First-principles data

Calculations on the etch step *Al + *NH + HCl(g) + H2O(g) → *Al-Cl + *NH-H + H2O(g) (HCl splitting its H-Cl bond over Al and NH, with H2O as the proton's relay) on slab of AlN(10-10) with one NH2 adsorbed at each top-layer Al site and one H at each top-layer N site (periodic slab with a lateral area of 0.93 nm²) with r²SCAN+rVV10 yield a length of the new Al-Cl bond in the product of 2.31 Å and a length of the new N-H bond in the product of 1.02 Å.

Calculations on the band of the umbrella of CH3 bonded to N (mixed with the antisymmetric deformation of CH3 bonded to N; 7 modes per cell) at the reacting site after the step Mg-O-H* + Hf(NMe2)4 → Mg-O-Hf(NMe2)3* + HNMe2 (earlier: MgCp2 binds at O-H and loses Cp as CpH, then H2O replaces the grafted group's Cp with OH, releasing CpH) on α-cristobalite SiO2(101) surface with 4.9 single silanol groups per nm² (lateral cell size 1.6 nm²) with r²SCAN+rVV10 (remark: such values missed their lab check in r2SCAN+rVV10; the product may have lower forms) yield a harmonic wavenumber (intensity-weighted mean) of 1452 cm-1 and a harmonic wavenumber with D in place of H of 1093 cm-1.

With rev-vdW-DF2, we obtain for Al(N(CH3)2)2(EtCp) adsorbed on Al-terminated Ni2Al3(10-11) (remark: an adsorbate's ring lies on the surface, and has nearly left its metal) a longest C-N bond length within the adsorbate of 1.49 Å.

Calculations on a Ga atom (bonded to 5 O; 3.42 Å from the defect) at an O vacancy (charge 0; the missing O was bonded to 3 Ga; nearest metals Ga at 1.5 Å, In at 2.2 Å, Ga at 2.8 Å, Ga at 2.9 Å and Ga at 3.4 Å) in amorphous In-Ga oxide (In:Ga = 1:2) with HSE06 on r²SCAN geometries (remark: such values missed their lab check; a learned potential made the glass) yield a quadrupole coupling C_Q of ⁷¹Ga of 17.9 MHz.

Calculations on the etch step (*Si)3SiCl + HCl(g) → (*Si)2SiCl2 + *SiH (HCl breaking the Si-Si back bond) on Si(111), with one H on each top Si atom (1.15 nm² cell) with r²SCAN+rVV10 (remark: other bonds change too; the highest saddle is another bond's) yield a zero-point correction to the activation barrier (from the adsorbed state) of -0.06 eV and a zero-point correction to the transition-state energy (relative to the separated reactants) of -0.02 eV.

Calculations on the reaction RhCl* → Rh* + Cl* on Rh(100) with RPBE//rev-vdW-DF2 (remark: this method puts whole depositions too far uphill) yield a reaction energy (each species adsorbed separately) of 0.12 eV.

With PBEsol on HSE06 geometries, we obtain for a C vacancy (charge +2; 2.2 Å into the 4H-SiC from the interface; nearest its centre are O at 0.3 Å, Si at 1.9 Å and Si at 1.9 Å) in a stack of SiO2/4H-SiC(11-20) (remark: atoms' shifts narrowly missed their lab check; one small model of the interface; atoms move off their sites) an initial-state C 1s binding-energy shift caused by the defect (one atom 3.0 Å from the defect's centre, the highest in value of 3 sorts there) of 1.45 eV, an initial-state C 1s binding-energy shift caused by the defect (mean over 3 atoms 3.1 Å from the defect's centre, the lower in value of 2 sorts there) of 0.74 eV, an initial-state C 1s binding-energy shift caused by the defect (one atom 3.1 Å from the defect's centre, the higher in value of 2 sorts there) of 0.95 eV, an initial-state Si 2p binding-energy shift caused by the defect (one atom 3.1 Å from the defect's centre, the lower in value of 2 sorts there) of 0.87 eV and an initial-state Si 2p binding-energy shift caused by the defect (one atom 3.1 Å from the defect's centre, the higher in value of 2 sorts there) of 1.02 eV.

With DFT (r2SCAN), we obtain for an O atom (bonded to 1 In and 2 Ga at 1.81 to 2.14 Å) in amorphous In-Ga oxide (In:Ga = 1:1) (defect-free, quenched sample 5) (remark: such values missed their lab check; a learned potential made the glass) a quadrupole coupling C_Q of ¹⁷O of 4.95 MHz and a field-gradient asymmetry η of 0.37.

With hybrid DFT (HSE06), we obtain for a dangling bond on a Ga atom back-bonded to two As and one O, near the interface between Al2O3 and GaAs(001) terminated by Ga (0.8 Å into the GaAs from interface 1, the upper cation-terminated (001) face of GaAs against Al2O3, total charge 0, reaction: among the atoms of Ga-H + HF, a step that breaks Ga-H, Al-O, Al-O, O-Al and F-H and forms Ga-O, O-Al, O-Al, Al-F, Al-F, Al-O, Al-O and H-H) (remark: one path at one site in one model; the products have a lower arrangement; not checked against measurements) an energy of the final state relative to the neutral passivated site alone and HF in the gas of -0.28 eV.

With DFT (r2SCAN), we obtain for a complex of a P atom occupying a Ge lattice site and an Al atom occupying a Ge lattice site in hexagonal GeO2 (charge 0, C1 symmetry, local vibrational mode: the 6th highest of 12, in a phonon gap) (remark: its lab check passed, but had no case like this) a harmonic wavenumber of 658 cm-1.

With r²SCAN molecular dynamics, we obtain for the recoil ejection of F from the surface of fluorinated bixbyite In2O3(111), with 10.1 F per nm² (kick along the outward normal to the F atom, which has 2 F-In bonds to the surface and lies 0.39 Å below the highest atom, 1.78 nm² cell at 0 K, one trajectory after a recoil of 5.52 eV) a greatest force pulling the F back of 2.76 eV/Å, a rise of the F at the greatest force of 0.71 Å, an angle of its flight from the normal (as the F comes clear) of 18 degrees, a kinetic energy of its lateral motion (as the F comes clear) of 0.08 eV, a kinetic energy of the slab (as the F comes clear) of 0.45 eV and a largest displacement in the slab (as the F comes clear) of 0.44 Å.

With hybrid DFT (HSE06), we obtain for interstitial H near the interface of SiO2 on Si(001) (model 2) (1.3 Å into the Si from interface 1, bonded to 2 Si at charge +1, bonded to 1 Si at charge -1) (remark: one site in one model; this method missed its lab check) an effective correlation energy U (charge 0) of 0.33 eV.